* Sn2Ge2Si3C (Pm): WC (remark: doubtful: it includes the strain energy of another functional's geometry) energy relative to the composition-weighted average of Ge4Si3C and Sn4Si3C in their R3m forms 22.28 meV atom⁻¹